Simulation summary

Be2BiI [P3m1]
functional: r²SCAN+D4
E_form: 0.16 eV atom⁻¹

Ga4Al3Sb3As4 [R3m]
functional: PET-MAD-S 1.6 (machine-learned potential)
bulk modulus K: 58 GPa

tetragonal BaTiO3 [P4mm], at 7.5 GPa
functional: PBE
electron effective mass: 0.59 mₑ
experiment: BaTiO3 (P4mm): electron mass 6.5 m_e (n-type)

CuAu-type In0.5Ga0.5P
functional: PW91
volume per atom: 23.6 Å3/atom